crystal; symmetry; system; functional; remark; ΔHf [eV/atom]
CoRuPt2Ni3; Imm2; -; PET-OMat-S (machine-learned potential); -; 0.01
Y3LaO6; R-3; -; SevenNet-0 (machine-learned potential); -; -3.48
BaIrSbO6; P312; -; r2SCAN; -; -1.71
Sr2La3ScSn2O12; R3; -; MACE-MPA-0 (machine-learned potential); -; -2.97
NiTeS; P3m1; -; rVV10; -; -0.27
Zr6TeSSe10; P1; -; r2SCAN+rVV10; -; -1.55
FeCo4; R-3m; -; BEEF-vdW; doubtful: it includes the strain energy of another functional's geometry; 0.04
HfTaGe; P4/nmm; -; r2SCAN; -; -0.61
MgZrSb; P4/nmm; -; r2SCAN; -; -0.64
RbICl; Cmcm; -; r2SCAN+rVV10; -; -1.51
Cs3KAu4; Im-3m; -; r2SCAN; -; -0.34
La2Te3MoO12; Pnma; -; HSE06; -; -2.03
TaNiAl6; C2; -; r2SCAN; -; -0.27
NiRe2O8; P-3m1; two-dimensional crystal, 1L nanosheet; vdW-DF2; doubtful: it includes the strain energy of another functional's geometry; -1.69
As2Sb2TeSe2; Pm; -; HSE06; doubtful: it includes the strain energy of another functional's geometry; -0.04
CdSnAsSb; Cc; -; r2SCAN+rVV10; doubtful: it includes the strain energy of another functional's geometry; -0.11